{"formula": "zinc-blende SiGe", "sg": "#216", "case": "F_i–C_Si pair, compositionally ordered alloy", "xc": "DFT-r2SCAN", "remark": "C_Si–F_i(-1) can rearrange into a lower defect; C_Si(0) can rearrange into a lower defect; F_i can rearrange into a lower defect", "E_b (C_Si^× + F_i′ → (C_Si-F_i)′, > 0 is attractive) [eV]": -0.16}
{"formula": "BaBOF3", "sg": "#14", "case": "(010) surface plane, top layer F, then B, from the bulk band edges", "xc": "DFT-r2SCAN", "ionization energy [eV]": 10.11}
{"formula": "SnTaO3", "sg": "C2", "case": "interstitial H", "xc": "r2SCAN with HSE06 band edges", "(+1/0) thermodynamic transition level above the valence band edge [eV]": 0.06, "(+1/0) thermodynamic transition level below the conduction band edge [eV]": 0.00}
{"formula": "Sm2Ti2O5S2", "sg": "#139", "case": "O_S, at the chemical potential limit most favorable to the defect", "xc": "r2SCAN with HSE06 band edges", "formation energy ΔE_f with the Fermi level at the center of the bandgap [eV]": 0.73}
{"formula": "moganite (SiO2)", "case": "N_O, 8f (0.21, 0.43, 0.69)", "xc": "r2SCAN with HSE06 band edges", "(+1/0) thermodynamic transition level above the valence band edge [eV]": 1.35, "(+1/0) thermodynamic transition level below the conduction band edge [eV]": 6.42, "(0/−1) thermodynamic transition level above the valence band edge [eV]": 3.72, "(0/−1) thermodynamic transition level below the conduction band edge [eV]": 4.05}
{"formula": "monoclinic LaTaO4", "sg": "P21/c", "case": "La vacancy, in the growth that favours it most", "xc": "r2SCAN with HSE06 band edges", "remark": "further charges may be stable", "formation energy ΔE_f with the Fermi level at the center of the bandgap [eV]": 1.95}
{"formula": "C8H8DyNO9", "sg": "P-1", "case": "(101) surface, ending in O over O and H, from the bulk band edges", "xc": "DFT-HSE06", "remark": "4f levels left out", "E_vac − E_CBM [eV]": 2.71}
{"formula": "CuSbSe3", "sg": "#36", "xc": "r2SCAN+rVV10", "exfoliation energy per unit area [meV/Å²]": 24.3, "energy cost per atom of exfoliating a layer [meV per atom]": 62, "E_exf (lower-energy stacking) [meV/Å²]": 25.3, "single-layer electronic density of states at the Fermi energy [per eV per atom]": 0.80, "monolayer WF [eV]": 5.66}
{"formula": "GdTi6Sn4", "sg": "#166", "case": "(0001) surface plane, top layer Sn, then 3 Ti", "xc": "DFT-r2SCAN", "sphere-integrated magnetisation of the outermost titanium atoms [Bohr magnetons]": 1.15, "sphere-integrated magnetisation of the outermost gadolinium atoms [Bohr magnetons]": 7.15}
{"formula": "TiAs2O7", "sg": "C2/c", "case": "O vacancy, site 8f at 0.24 0.01 0.92", "xc": "DFT-HSE06", "remark": "further charges may be stable", "(+2/0) thermodynamic transition level above the valence band edge [eV]": 2.35, "(+2/0) thermodynamic transition level below the conduction band edge [eV]": 2.23}
{"formula": "LaTaON2", "sg": "#69", "xc": "DFT-r2SCAN", "E_coh (SOC) [eV atom⁻¹]": 6.96}
{"formula": "LiMg4Os2H13", "sg": "#194", "case": "Zn_Li, in equilibrium with the host's decomposition products", "xc": "r2SCAN with HSE06 band edges", "formation energy at the VBM for charge state +1 [eV]": -1.25, "formation energy at the VBM for charge state -1 [eV]": 5.78}
{"formula": "SrCu2(BO3)2", "sg": "I4/mcm", "case": "(112) surface, ending in O (out of 3 O) over B, 2 O, Cu, 2 O (out of 3 O) and Sr2Cu2B2O2, from the bulk band edges", "xc": "DFT-r2SCAN", "E_vac − E_CBM [eV]": 4.13}
{"formula": "MgSiAsP", "sg": "#9", "case": "V_As", "xc": "r2SCAN with HSE06 band edges", "zero-phonon line for electron capture in charge state +1 [eV]": 1.00, "relaxation energy E_rel (electron capture, initial charge +1) [eV]": 0.30, "⟨ħω⟩ (e⁻ capture, initial q = +1) [meV]": 30, "Huang–Rhys factor S (lower bound, electron capture, q = +1)": 9.8, "classical barrier height E_b for radiationless electron capture at defect charge +1 [eV]": 0.42, "peak emission energy E_em for electron capture at charge +1 (if radiative) [eV]": 0.70}
{"formula": "15R-SiC", "case": "V_C, 3a (0, 0, 0.32)", "xc": "r2SCAN with HSE06 band edges", "zero-phonon energy for hole capture at a centre of charge +1 [eV]": 1.67, "relaxation energy E_rel (hole capture, initial charge +1) [eV]": 0.59, "mean phonon energy ħω for hole capture at q = +1 [meV]": 63, "lower bound on the Huang–Rhys factor S for hole capture in charge state +1": 9.4, "classical activation energy for non-radiative capture of a hole by the defect with charge +1 [eV]": 0.49, "emission maximum assuming radiative hole capture by a center of charge +1 [eV]": 1.08}
{"formula": "Mo", "sg": "Im-3m", "case": "dilute Se solute", "xc": "DFT-r2SCAN", "remark": "it replaces Mo", "ΔH_sol (elemental solute reference) [eV]": 1.27, "E_sol at the solubility limit [eV]": 2.39, "solute misfit volume [Å³ per solute atom]": -1.0, "maximum binding energy between the solute and a neighbouring vacancy [eV]": 0.71}